First-principles data

At the r2SCAN level, a phosphorus atom occupying a silicon lattice site (P_Si) (site 1 of 2) in Sn3Ge2Si [Pmm2, #25] (site fraction 1/4) shows a substitution energy E_sub of 0.16 eV.

At the r²SCAN+rVV10 level, a vanadium atom occupying a tin lattice site in dicalcium stannate (Ca2SnO4) [Imma, #74] (site fraction 1/4) shows a substitution energy E_sub of -2.02 eV.

At the HSE06 level, a vanadium atom occupying a zirconium lattice site in AlB2-type zirconium boride (site fraction 1/8) shows a substitution energy E_sub of 1.85 eV.

At the HSE06 level, a gallium atom occupying a zinc lattice site (Ga_Zn) in Zr5ZnSn3 [P6_3/mcm, #193] (site fraction 1/4) shows a substitution energy E_sub of -0.96 eV.

At the r2SCAN level, a gallium atom occupying an aluminum lattice site (Ga_Al) (site 4 of 4) in CaMg3Al8 [P3m1, #156] (site fraction 1/24) shows a substitution energy E_sub of -0.15 eV.

According to PBEsol, Ge substituting for Fe in hcp Fe [P63/mmc] (1 in 36) (remark: doubtful: it relaxed to a cell whose proportions differ from the given one's by over 8%) has a substitution energy E_sub of -0.15 eV.

At the r2SCAN level, a silver atom occupying a titanium lattice site (Ag_Ti) in n = 2 Ruddlesden–Popper Sr3Ti2O7 (site fraction 1/8) shows a substitution energy E_sub of 11.63 eV.

At the rev-vdW-DF2 level, Pd substituting for Sn in 1T-SnSe2 [P-3m1] (1 in 9) shows a substitution energy E_sub of 0.17 eV.

At the HSE06 level, an arsenic atom occupying a germanium lattice site (As_Ge) (site 2 of 2) in ordered Sn0.125Ge0.25Si0.625 [Pmm2, #25] (site fraction 1/8) (remark: doubtful: it includes the strain energy of another functional's geometry) shows a substitution energy E_sub of 0.66 eV.

According to HSE06, Si substituting for P in H2MnP2O7 [C2/c] (1 in 8) (remark: doubtful: it includes the strain energy of another functional's geometry) has a substitution energy E_sub of -0.18 eV.

According to LDA, a titanium atom occupying a tin lattice site (Ti_Sn) in Zn2SnSe4 [I-42m, #121] (site fraction 1/5) (remark: doubtful: it includes the strain energy of another functional's geometry) has a substitution energy E_sub of -1.48 eV.

According to PBEsol, Rb substituting for Ba (14-fold site) in Ba5Au2Bi [Fmmm] (1 in 20) has a substitution energy E_sub of 0.59 eV.

At the PBEsol level, an antimony atom occupying a germanium lattice site (Sb_Ge) (next to 3 Ge and 1 Si) in ordered Ge0.25Si0.75 [Pm, #6] (site fraction 1/8) shows a substitution energy E_sub of 0.82 eV.

According to SevenNet-0 (machine-learned potential), Bi substituting for Pd (site 1 of 2) in Pd3NiSe4 [P42/m] (1 in 12) has a substitution energy E_sub of 0.26 eV.

According to mBEEF, a lead atom occupying a germanium lattice site (Pb_Ge) in Sc2GeTe4 [C2/m, #12] (site fraction 1/5) (remark: doubtful: it includes the strain energy of another functional's geometry) has a substitution energy E_sub of -0.74 eV.

According to optPBE-vdW, a zinc atom occupying an aluminum lattice site (Zn_Al) in InGa2AlP4 [I-4, #82] (site fraction 1/5) (remark: doubtful: it includes the strain energy of another functional's geometry) has a substitution energy E_sub of 1.54 eV.

At the r²SCAN+D3(BJ)-ATM level, Ru substituting for Ge in ZnGeO3 [Pnma] (1 in 8) shows a substitution energy E_sub of 2.47 eV.

According to HSE06, a lead atom occupying a bismuth lattice site (Pb_Bi) in KBiO2 [C2/c, #15] (site fraction 1/8) (remark: doubtful: it includes the strain energy of another functional's geometry) has a substitution energy E_sub of 1.47 eV.

According to N12, Nb substituting for Ti (site 1 of 3) in Ti3TaAl8 [Amm2] (1 in 9) has a substitution energy E_sub of 0.24 eV.

According to LDA, a nitrogen atom occupying a sulfur lattice site (N_S) (next to 1 Mg and 3 Ti) in Mg2ScTi3S8 [R-3m, #166] (site fraction 1/16) (remark: doubtful: it includes the strain energy of another functional's geometry) has a substitution energy E_sub of 0.12 eV.

At the r²SCAN+rVV10 level, Sr substituting for Ba (site 2 of 2) in Ba2MnO3 [C2/c] (1 in 8) (remark: not the ground state; doubtful: it includes the strain energy of another functional's geometry) shows a substitution energy E_sub of -0.01 eV.

At the r2SCAN level, a chromium atom occupying a manganese lattice site (Cr_Mn) in Cu2Sb-type manganese aluminum germanide (site fraction 1/8) shows a substitution energy E_sub of 0.18 eV.

At the HSE06 level, Ni substituting for Mo in scheelite-type BaMoO4 [I41/a] (1 in 4) shows a substitution energy E_sub of 10.70 eV.

According to r2SCAN, a cobalt atom occupying a ruthenium lattice site (Co_Ru) in OsRuP4 [P2/m, #10] (site fraction 1/8) has a substitution energy E_sub of 0.90 eV.

At the r2SCAN level, a gold atom occupying a magnesium lattice site (Au_Mg) in MgRh4Zn2In [P4/mmm, #123] (site fraction 1/4) shows a substitution energy E_sub of 1.59 eV.

According to MACE-MPA-0 (machine-learned potential), a chromium atom occupying a silver lattice site (Cr_Ag) in α′-Ag3In [Pm-3m, #221] (site fraction 1/24) has a substitution energy E_sub of 0.93 eV.

At the rVV10 level, an arsenic atom occupying a sulfur lattice site (As_S) (site 1 of 4) in In3GaSe2S2 [Pm, #6] (site fraction 1/8) shows a substitution energy E_sub of 1.59 eV.

According to PBEsol, a zinc atom occupying a gallium lattice site (Zn_Ga) (next to 4 As) in Ga2Al4As5Sb [R3, #146] (site fraction 1/8) has a substitution energy E_sub of 0.67 eV.

According to mBEEF, a lead atom occupying an indium lattice site (Pb_In) in La3RhPt2In3 [P31m, #157] (site fraction 1/9) (remark: doubtful: it includes the strain energy of another functional's geometry) has a substitution energy E_sub of 0.07 eV.

According to LDA, Sb substituting for S in 1T-VS2 [P-3m1] (1 in 18) (remark: doubtful: it includes the strain energy of another functional's geometry) has a substitution energy E_sub of 1.59 eV.

According to r2SCAN, a cobalt atom occupying a nickel lattice site (Co_Ni) (site 1 of 2) in Ni3AgAl4 [P4/mmm, #123] (site fraction 1/12) has a substitution energy E_sub of 0.43 eV.

At the rVV10 level, a selenium atom occupying a chlorine lattice site (Se_Cl) in Hg3As2Cl2 [P-1, #2] (site fraction 1/10) (remark: doubtful) shows a substitution energy E_sub of 1.31 eV.